At the r²SCAN level, diffusion of the pair of substitutional Cu and a vacancy on Si sites along the coincidence interface of tetragonal WSi2(110) with Ti-terminated TiN(111) (matched at 4:9 surface cells, rotated by 0.2°, TiN strained by 1.2% and 0.4%) (remark: this method missed its lab check; an idealized interface) shows an E$_{segr}$ vs the same defect in bulk WSi$_{2}$ (<0 = bound) of -0.64 eV.
According to r²SCAN, Cd-doped GaAlAs$_{2}$ (P-4m2, 3.12% of Ga sites substituted, 3.4×10²⁰ cm⁻³) (ordered alloy phase, periodic dopants in the neutral charge state, undoped r2SCAN lattice vectors, spin-orbit effects omitted) (remark: not checked against measurements) has a number of free holes per dopant atom of 1.